[r²SCAN] Sc4Ta2B6N3 (P-3m1): theoretical density = 7.08 g/cm^3, formation energy ΔEcp relative to the most competing phases = 63 meV atom⁻¹, cohesive energy of the solid = 6.91 eV atom⁻¹, Fermi-level density of states = 0.29 per eV per atom
[r²SCAN] Pd4Ag3Hg (P4/mmm): theoretical density = 12.00 g/cm^3, cohesive energy of the solid = 3.31 eV atom⁻¹, Fermi-level density of states = 0.183 per eV per atom